## rhombohedral Pd₃Se₂ (R32, #155)
r2SCAN meta-GGA results
electronic density of states near the Fermi level (within about 0.2 eV): 0.348 states/eV per atom